FeKMo2O8 (P-3m1) | r²SCAN+U | ∂Eg/∂p 13.7 meV/GPa | calculated slope of Eg versus the natural logarithm of volume -0.46 eV | calculated derivative of the smallest direct gap with respect to ln V -0.47 eV | volume dependence of the magnetic moment, ∂ln m/∂ln V 0.02 | bulk modulus of elasticity 33.7 GPa
Ca3MgNi8 (R3m) | r2SCAN meta-GGA | Bader volume averaged over Ca sites 12.2 Å3 | Bader volume averaged over Mg sites 6.3 Å3 | Bader volume averaged over Ni sites 16.4 Å3
AgLaSrTe3 (P21/m) | r²SCAN+rVV10 | Bader volume averaged over Ag sites 21.9 Å3 | Bader volume averaged over Sr sites 20.9 Å3 | Bader volume averaged over La sites 23.1 Å3 | Bader volume averaged over Te sites 45.4 Å3
CaCl6KTl (P-31c) | r²SCAN+rVV10 | mean net atomic charge of K from Bader analysis 0.88 e | mean net atomic charge of Tl from Bader analysis 1.41 e | mean net atomic charge of Ca from Bader analysis 1.60 e | mean net atomic charge of Cl from Bader analysis -0.65 e
Li4Se8Tb3Tm (R-3m) | r2SCAN meta-GGA | heat of formation -1.96 eV atom⁻¹
Bi3Cl7S (P3m1) | r²SCAN+rVV10 shifted to the HSE06 gap | index of refraction at 589 nm for light polarized perpendicular to the c-axis 2.35 | refractive index at 589 nm for light polarized along c 2.23
ScNiPdGa (F-43m) | r2SCAN meta-GGA | bulk modulus B 143 GPa
AcCr4Am3O12 (Pm) | r²SCAN+U | electric field gradient (EFG) Vzz at actinium nuclei 29.1 ×10²¹ V/m² | EFG asymmetry (Ac) 0.05
Sr2CuZn (R3m) | r²SCAN+rVV10 | number of electrons in occupied 3d states per Cu atom 9.9 | band center ε_3d − EF of occupied Cu states -3.08 eV | number of electrons in occupied 3d states per Zn atom 10 | band center ε_3d − EF of occupied Zn states -7.43 eV
Cu2La2O5 (C2/m) | r²SCAN shifted to the HSE06 gap | static index of refraction (electronic only) 2.32 | high-frequency dielectric constant ε∞ 5.38 | refractive index n (λ = 589 nm) 2.52 | Δn (long-wavelength limit) 0.766 | refractive-index anisotropy at 589 nm 1.118 | energy at which direct absorption first reaches 1 per micrometre 3.26 eV
ordered ScGa0.5Al1.5 (Fmmm) | r2SCAN meta-GGA | number of electrons in occupied 3d states per Sc atom 2.0 | band center ε_3d − EF of occupied Sc states -1.81 eV | number of electrons in occupied 4s states per Ga atom 1.0 | band center ε_4s − EF of occupied Ga states -7.33 eV | number of electrons in occupied 4p states per Ga atom 2.4 | band center ε_4p − EF of occupied Ga states -3.35 eV
InPtY2 (P4/mmm) | r2SCAN meta-GGA | g(EF) 0.52 per eV per atom